When the band of the symmetric N-H stretch of NH2 bonded to Si (2 modes per cell) at the reacting site after the step N-H* + HfCl4 → N-HfCl3* + HCl on SiO2(101) (α-cristobalite, 4.9 NH2/nm²) (1.6 nm² surface cell) is calculated with r2SCAN+rVV10 (remark: such values missed their lab check in r2SCAN+rVV10; one of several forms of this termination; the product may have lower forms), the harmonic freq. (intensity-weighted avg.) is 3479 1/cm, the anharmonic vibrational frequency in the Morse approximation is 3321 1/cm and the harmonic frequency with H replaced by D is 2518 1/cm.